hybrid DFT (HSE06) run on Cd3Zn2STe4 (P1, #1) finished: computed band gap Eg = 1.7 eV
DFT-LDA run on Mg3In2Ga intermetallic (Cmmm, #65), (010) surface, thickness t = 13.6 Å finished: computed band gap Eg = 0.0 eV
HISS run on Zr3RuFe2 intermetallic (P4/mmm, #123), (101) surface, thickness t = 12.0 Å finished: computed band gap Eg = 0.0 eV
GLLB-SC run on CdZn2Se3 (cadmium zinc selenide) (P3m1, #156) finished: computed band gap Eg = 1.6 eV
optB86b-vdW run on PdAuSb2 (palladium gold antimonide), (10-10)-cut slab, approximately 15 Å thick, with As on the outermost Sb sites finished: computed band gap Eg = 0.0 eV
DFT-LDA run on TaHfS2Se2 (P2/m, #10) finished: computed band gap Eg = 0.0 eV
hybrid DFT (HSE06) run on Cr3N (chromium nitride) (P6_322, #182), (11-20) surface, thickness t = 9.2 Å finished: computed band gap Eg = 0.0 eV
hybrid DFT (HSE06) run on NbNiAs (Pnma), (001) surface, 7.2 Å film finished: computed band gap Eg = 0.0 eV